rhombohedral ordered CdSe0.6Te0.4 (R3m, rhombohedral)
functional: DFT (r2SCAN)
lowest zone-center optical phonon frequency (negative if imaginary): 21.24 cm⁻¹
average lattice thermal conductivity at 300 K: 4.210 W m⁻¹ K⁻¹
lattice thermal conductivity perpendicular to the c axis at 300 K: 4.350 W m⁻¹ K⁻¹
Tr(κL)/3 at 300 K with zero isotopic mass variance: 4.265 W m⁻¹ K⁻¹

tetragonal Al2 Nb1 Pt1 (P4/mmm, tetragonal), +1.5% strain applied along the [001] axis
functional: DFT-PBEsol
volume per atom: 15.3 Å^3/atom

cubic Pd1 Pt1 Ti6 (Pm-3, cubic), biaxial ε∥ = +1.5%, (110) plane
functional: EAM (force field)
strain energy: 2.991 meV/atom
⟨σ∥⟩ (tension positive): 1.817 GPa

cubic Gd3 O1 Sc1 (Pm-3m, cubic), biaxially strained by +2.4% in the (001) plane, cell otherwise fixed
functional: DFT (r2SCAN)
remark: not the ground state
theoretical bandgap energy: 0.00 eV

tetragonal Cu2 Pd1 Zn4 (I4/mmm, tetragonal)
functional: PET-OMAD-S (machine-learned potential)
volume per atom: 14.2 Å^3/atom

SrCaAgBi (F-43m)
functional: MACE-MPA-0 (machine-learned potential)
GH: 13.12 GPa
Young's modulus (Voigt–Reuss–Hill average): 34.37 GPa
C11: 52.91 GPa
C12: 18.82 GPa
C44: 11.00 GPa
isotropic Poisson ratio (VRH): 0.310

orthorhombic ordered AlAs0.4Sb0.6 (Imm2, orthorhombic)
functional: rev-vdW-DF2
directionally averaged hole effective mass (harmonic mean): 0.302 m_e

orthorhombic Al1 Nb1 O4 (Pnc2, orthorhombic)
functional: DFT-PBEsol
remark: doubtful
electron band mass: 3.02 m_e

monoclinic Al3 Ta1 Ti2 (P2/m, monoclinic)
functional: DFT (LDA)
remark: doubtful: it includes the strain energy of another functional's geometry
ΔEf: -0.36 eV atom⁻¹

hexagonal Hf1 Mo1 N4 Zr2 (P-6m2, hexagonal)
functional: DFT-PBEsol
lowest zone-center optical phonon frequency (negative if imaginary): 43.37 cm⁻¹
e-ph resistivity at 300 K (I ∥ ab): 150.2 μΩ cm
phonon-induced electrical resistivity in the c direction at 300 K: 99.91 μΩ cm
e-ph coupling constant: 1.755
electronic MFP λe (T = 300 K): 1.625 nm

tetragonal ordered AlAs0.5Sb0.5 (P-4m2, tetragonal), biaxially strained by +2.4% in the (001) plane, cell otherwise fixed
functional: DFT (r2SCAN)
remark: without LO-TO splitting
highest optical phonon frequency at Γ: 346 cm⁻¹

hexagonal Ag1 Cu6 Ge1 (P-6m2, hexagonal)
functional: DFT-PBEsol
lowest zone-center optical phonon frequency (negative if imaginary): 93.32 cm⁻¹
e-ph resistivity at 300 K (I ∥ ab): 10.50 μΩ cm
phonon-induced electrical resistivity in the c direction at 300 K: 5.939 μΩ cm
e-ph coupling constant: 0.295
electronic MFP λe (T = 300 K): 14.69 nm

rhombohedral Ge1 Ni1 Sb1 (R-3m, rhombohedral), at the lattice parameters of NiSnSb
functional: HISS+SOC
theoretical bandgap energy: 0.00 eV

trigonal Pt2 Se6 Ti1 (P-3m1, trigonal), P = 6 GPa
functional: PBEsol+DMFT
largest long-lived d-shell local moment in the paramagnetic state: 0.160 Bohr magnetons
maximum instantaneous local moment of a d shell: 1.489 Bohr magnetons
QP mass enhancement: 1.137

rhombohedral K1 Na1 Se1 (R-3m, rhombohedral)
functional: PBEsol+D3
ΔEf: -0.76 eV atom⁻¹

orthorhombic Cs3 Nb1 O2 S2 (Imm2, orthorhombic)
functional: PBE0-1/3
theoretical Eg^dir: 5.355 eV